Simulation summary

Formula & Case & Functional & Remark & Result \\
\hline
H-terminated Si(111) (one H per surface Si) after addition of 5.2 HF per nm² & recoil ejection of SiF3 from the surface, T = 0 K, supercell area 1.15 nm², outward normal recoil of the whole SiF$_{3}$ species, with its Si atom 1.13 Å deeper than the topmost atom and 1 Si–Si bond to the surface & PBEsol on r2SCAN geometries & the same calculation in r2SCAN missed its lab check on differences between elements' cohesive energies & rigid separation energy of neutral SiF$_{3}$ from the surface (no atoms relaxed) 3.48 eV \\
(100)-oriented TiN with 8.4 × 10¹⁴ chlorine atoms/cm² added to its bare surface & recoil ejection of Cl from the surface, outermost Cl coordinated to 1 Ti of the surface, kicked straight out along the normal, lateral cell area 0.71 nm², 0 K & r2SCAN & not checked against measurements & rigid dissociation energy for loss of neutral Cl (no atoms relaxed) 3.58 eV \\
clean Cu(111) surface after addition of 4.6 H/nm² & recoil ejection of H from the surface, PKA: outermost H with 3 H–Cu bonds to the surface, direction: outward normal, cell: 0.66 nm², temperature: 0 K & RPBE on r2SCAN geometries & the same calculation in r2SCAN missed its lab check on differences between elements' cohesive energies & rigid dissociation energy for loss of neutral H (no atoms relaxed) 2.37 eV \\
Ge(100)-(2×1), with one SH and one H on each dimer, and every SH on the same side of the row & recoil ejection of Ge(SH) from the surface, Ge(SH) with 3 Ge-Ge bonds to the surface given a translational kick straight out along the normal, its Ge starting 2.38 Å under the highest atom, in a 1.28 nm² cell at 0 K & HSE06 on r2SCAN geometries & the same calculation in r2SCAN missed its lab check on differences between elements' cohesive energies & rigid separation energy of neutral Ge(SH) from the surface (no atoms relaxed) 5.09 eV \\
4H-SiC(000-1), with one H on each top C atom & recoil ejection of CH from the surface, CH with 3 C-Si bonds to the surface given a translational kick straight out along the normal, its C starting 1.10 Å under the highest atom, in a 0.98 nm² cell at 0 K & PBEsol on r2SCAN geometries & not checked against measurements & rigid separation energy of neutral CH from the surface (no atoms relaxed) 10.60 eV \\
fluorinated α-Al2O3(0001), with 5.1 terminal F and 5.1 bridging F per nm² & recoil ejection of AlF from the surface, kick along the outward normal to the group AlF as a whole, which has 2 Al-O and 1 Al-F bonds to the surface and whose Al lies 1.61 Å below the highest atom, 1.37 nm² cell at 0 K & r2SCAN+rVV10 on r2SCAN geometries & not checked against measurements & rigid separation energy of neutral AlF from the surface (no atoms relaxed) 10.91 eV \\
β-Si$_{3}$N$_{4}$(0001) surface with 6.0 OH/nm² and 6.0 NH/nm² & recoil ejection of OH from the surface, kick along the outward normal to the group OH as a whole, which has 1 O-Si bond to the surface and whose O is outermost, 1.50 nm² cell at 0 K & HSE06 on r2SCAN geometries & not checked against measurements & rigid separation energy of neutral OH from the surface (no atoms relaxed) 5.86 eV \\
α-cristobalite SiO2(101) with 4.9 single silanols per nm² & recoil ejection of Si(OH) from the surface, Si(OH) with 3 Si-O bonds to the surface given a translational kick straight out along the normal, its Si starting 1.59 Å under the highest atom, in a 1.63 nm² cell at 0 K & r2SCAN & not checked against measurements & rigid separation energy of neutral Si(OH) from the surface (no atoms relaxed) 16.13 eV \\
clean GaN(10$\bar{1}$0) & recoil ejection of N from the surface, kick 25° from the outward normal at a random open azimuth to the N atom, which has 3 N-Ga bonds to the surface and is outermost, 0.99 nm² cell at 0 K & HSE06 on r2SCAN geometries & not checked against measurements & rigid dissociation energy for loss of neutral N (no atoms relaxed) 6.98 eV \\
bare Si$_{0.5}$Ge$_{0.5}$(100)-p(2×2) with asymmetric dimers & recoil ejection of Ge from the surface, kick along the outward normal to the Ge atom, which has 1 Ge-Ge and 2 Ge-Si bonds to the surface and lies 0.01 Å below the highest atom, 1.22 nm² cell at 0 K & HSE06 on r2SCAN geometries & not checked against measurements & rigid dissociation energy for loss of neutral Ge (no atoms relaxed) 5.74 eV \\
initially bare Ru(0001), then modified (added Cl: 1.3 per nm²) & recoil ejection of Cl from the surface, kick along the outward normal to the Cl atom, which has 3 Cl-Ru bonds to the surface and is outermost, 0.76 nm² cell at 0 K & r2SCAN & this method missed its lab check on differences between elements' cohesive energies & rigid dissociation energy for loss of neutral Cl (no atoms relaxed) 3.90 eV \\
clean (111)-oriented gold surface & recoil ejection of Au from the surface, kick along the outward normal to the Au atom, which has 9 Au-Au bonds to the surface and is outermost, 0.87 nm² cell at 0 K & PBEsol on r2SCAN geometries & the same calculation in r2SCAN missed its lab check on differences between elements' cohesive energies & rigid dissociation energy for loss of neutral Au (no atoms relaxed) 4.60 eV \\
fluorinated MgO(111), with 13.1 bridging F per nm² & recoil ejection of MgF from the surface, kick along the outward normal to the group MgF as a whole with ligands that it shared with its neighbours, which has 3 Mg-O, 2 Mg-F and 2 F-Mg bonds to the surface and whose Mg lies 0.96 Å below the highest atom, 0.91 nm² cell at 0 K & HSE06 on r2SCAN geometries & not checked against measurements & rigid separation energy of neutral MgF from the surface (no atoms relaxed) 10.97 eV \\
bare α-MoO3(010) & recoil ejection of O from the surface, outermost O coordinated to 1 Mo of the surface, kicked straight out along the normal, lateral cell area 1.29 nm², 0 K & HSE06 on r2SCAN geometries & not checked against measurements; may be a few % off, from the pseudopotentials & rigid dissociation energy for loss of neutral O (no atoms relaxed) 6.23 eV \\
clean TaC(100) & recoil ejection of C from the surface, PKA: outermost C with 5 C–Ta bonds to the surface, direction: outward normal, cell: 0.79 nm², temperature: 0 K & r2SCAN+rVV10 on r2SCAN geometries & not checked against measurements & rigid dissociation energy for loss of neutral C (no atoms relaxed) 8.96 eV \\
rearranged form of amorphous InGaZnO4 with OH & recoil ejection of OH from the surface, kick along the outward normal to the group OH as a whole, which has 1 O-Ga bond to the surface and whose O lies 1.33 Å below the highest atom, 1.16 nm² cell at 0 K & r2SCAN+rVV10 on r2SCAN geometries & not checked against measurements; a learned potential made the glass & rigid separation energy of neutral OH from the surface (no atoms relaxed) 4.66 eV \\